Ge9 Si6 Sn1 (space group P3m1), (0001) in-plane biaxial strain of -2.4%; DFT (PBE); energy relative to the unstrained structure: 13.46 meV atom⁻¹; average of the two in-plane principal stresses (tension taken as positive): -4.129 GPa
F2 Li1 Rb1 (space group C2/c), +2.4% [100] uniaxial strain; DFT (PBEsol); energy relative to the unstrained structure: 1.362 meV atom⁻¹; uniaxial normal stress (compression negative): 1.171 GPa
In3P2As (space group P3m1), -1.5% biaxial strain in the (0001) plane, other dimensions held; DFT (PBEsol); energy relative to the unstrained structure: 5.917 meV atom⁻¹; average of the two in-plane principal stresses (tension taken as positive): -2.456 GPa
brucite MgH2O2 (space group P-3m1), +4.5% shear strain between [0001] and [1-100]; PBE+D3(BJ); energy relative to the unstrained structure: 1.422 meV atom⁻¹; τ: 1.246 GPa